First-principles data

RPBE//r2SCAN+rVV10 gives the reaction RuCp2 → C10H9Ru* + H* (dissociative adsorption) on Pt(111), with a quarter layer of O in fcc hollows (2×2) (1.07 nm² cell) (remark: r2SCAN+rVV10 missed its lab check on barriers; a higher saddle may lie on the way; its electronic state is in doubt; the saddle covers only a later part of the step; the saddle covers only part of the step) a reverse activation barrier Ea(rev) of -0.03 eV. HSE06 hybrid DFT gives Mn on Ga's site next to interstitial N in wurtzite GaN (P63mc) (in its lowest form at each charge) (remark: not checked against measurements) a ΔE_form at ε_vol = -1.5% (hydrostatic), q = -1, EF at VBM of 216 meV, a ΔE_form at ε_vol = +1.5% (hydrostatic), q = -1, EF at VBM of -212 meV, a strain-induced shift in formation energy under -2% in-plane biaxial strain on (001), q = -1, EF = E_VBM of 438 meV, a strain-induced shift in formation energy under +2% in-plane biaxial strain on (001), q = -1, EF = E_VBM of -569 meV, a change in defect formation energy at -1% strain under uniaxial stress along [100] for charge state -1, most favorable orientation, Fermi level at the VBM of 25 meV and a change in defect formation energy at +1% strain under uniaxial stress along [100] for charge state -1, most favorable orientation, Fermi level at the VBM of -134 meV. HSE06 on r2SCAN geometries predicts that an O atom (bonded to 2 Ga; 3.26 Å from the defect) at an O vacancy holding two H (charge +2; as one H on metal and a hydroxyl; the missing O was bonded to 3 Ga; nearest metals Ga at 1.8 Å, Ga at 2.3 Å, Ga at 2.7 Å, Ga at 3.0 Å and Ga at 3.0 Å) in indium gallium oxide (amorphous, 1 In per 2 Ga) (remark: such values missed their lab check; a learned potential made the glass) has a ¹⁷O C_Q of -7.13 MHz. harmonic transition-state theory on rev-vdW-DF2 predicts that the reaction HCHO* → CH2* + O* on Ru(0001) precovered with 9.8 CO per nm² (1.02 nm² cell) (remark: this method missed its lab check on clean surfaces' barriers; any barrier to entering the layer is left out) has a log10 of the reactive sticking probability at 300 °C, assuming no blocking by the layer of -3.8. PBEsol on HSE06 geometries gives Cl on O's site next to a vacancy of O in monoclinic ZrO2 (P21/c) (charge +2, spin 1/2, on the O site with 3 Zr at a mean 2.09 Å and the O site with 3 Zr at a mean 2.09 Å, about C1 symmetry, nucleus: Zr with 6 O at 2.03 to 2.29 Å and 1 Cl at 2.55 Å, 6.07 Å from the atom with the most spin) (remark: hardly checked against measurements for such a metal; the orbital term is left out, and may be large; the isotropic part lacks core polarization) a b(⁹¹Zr) (axial hf coupling, A∥ = a + 2b) of -1.76 MHz. optB86b-vdW on r2SCAN geometries gives vacancy-mediated Li diffusion in cubic gold dialuminide (AuAl₂) (Fm3̄m) (substitutional on the Al site, paired with an Al vacancy, chemical potentials limited by the elemental phases or spontaneous vacancy formation, competing compounds neglected) (remark: the same calculation in r2SCAN missed its lab check; diffusion in real samples may be far faster) a Q with thermal equilibrium vacancies (Au-rich limit) of 1.98 eV and a Q with thermal equilibrium vacancies (Al-rich limit) of 2.64 eV. r2SCAN meta-GGA predicts that an O vacancy holding one H (charge +1) in amorphous InGaZnO_x (In/Ga/Zn molar ratio 1/2/1) (remark: not checked against measurements; a learned potential made the glass; without the cell's charged background, about 0.2 eV higher per unit of positive charge; with the core hole its sign may differ; some sites include a lasting rearrangement of the glass) has an initial-state ΔEB(O 1s) (mean for the defect's O neighbors within 4 Å, referenced to the same atoms in the defect-free cell, averaged over 24 sites) of 0.10 eV, an initial-state O 1s BE shift (avg. over O within 4 Å of the defect vs. same atoms without it, min. of 24 sites) of -0.10 eV and an initial-state O 1s core-electron binding energy shift (ΔCEBE) from the same atoms in the defect-free host, averaged over O within 4 Å of the defect, maximum of 24 sites sampled of 0.26 eV. rev-vdW-DF2 gives SiH₃N(CH₃)₂ adsorbed on Si-terminated MnP-structured RhSi(011) (b < a < c) precovered with 12.6 Si nm⁻² (lateral cell area: 1.58 nm²) (remark: the search may have missed a lower arrangement of the layer) a net atoms-in-molecules (AIM) charge of the adsorbate of -0.06 e, a change in work function due to adsorption of -0.77 eV and a highest adsorbate normal-mode frequency (harmonic approximation) of 3011 cm^-1. DD-r2SCAN gives the Vac_{Si}–Ti_{Si} complex in 4H-carborundum (P6₃mc) (hk configuration on Si sites, total magnetic moment 3 μ_B for q = -1 and 2 μ_B for q = -2) (remark: the same atoms are lower as another defect; the spin is unsure; the carrier moves to other atoms on the way, and a lower barrier may exist; such barriers missed their lab check, and real ones can be far lower) a Marcus barrier for electron capture in charge state -1 of 0.50 eV. r2SCAN+rVV10 gives CoCp(CO)2 adsorbed on fluorinated anatase TiO2(101), with 5.2 terminal F and 5.2 bridging F per nm² (molecular adsorbate, areal density 0.86 nm⁻²) (remark: not checked against measurements; the gap nearly closes, so it's sensitive to the cell and method) an E_ads (negative for stable adsorption) of -0.94 eV. r2SCAN+rVV10 gives the etch step (*Ge)2(*GeH)Ge(OH) + H2O(g) → (*Ge)2Ge(OH)2 + *GeH2 (H2O breaking the Ge-Ge dimer bond) on H-Ge(100) surface (2×1, 1 H on each dimer atom) (1.28 nm² slab model) a Ge-O distance at the transition state (a bond that the reaction forms) of 2.14 Å, a Ge-H distance at the transition state (a bond that the reaction forms) of 2.45 Å, a scissile O–H bond length in the transition structure of 0.98 Å and a scissile Ge–Ge bond length in the transition-state geometry of 3.20 Å. PBE0-D3(BJ)/SMD//B3LYP-D4 predicts that Si–Si bond cleavage in the silicon cluster model SiH(SiH₃)(OH)-SiH₃ by OH⁻ in the presence of N(CH₃)₄⁺ in aqueous solution (3 additional explicit water molecules, 1 M preassociated etchant, associative pathway) (remark: this method missed its lab check) has an activation free energy at 25 °C (largest rise from the reactants or any earlier minimum) of 57.9 kJ mol⁻¹ and a common logarithm of the transition-state theory (TST) rate per bond per second with 1 molar pre-associated etchant at 25 °C of 2.7.